an O vacancy near the interface of amorphous La2O3 on amorphous SiO2, 0.3 Å into the amorphous SiO2 from interface 1; hybrid DFT (HSE06) (remark: one site in one model; shallow levels aren't counted); energetically favored charge state with the Fermi level at the top of the valence band of amorphous La2O3 2 e; stable charge state at the CBM of amorphous La2O3 0.00 e